[r2SCAN] hexagonal rhodium boride RhB (space group P6₃/mmc, No. 194), neutral vacancy on the rhodium sublattice (VRh), 32-atom cell: mean density of states in a window of roughly ±0.4 eV centred on E_F = 0.170 states/eV per atom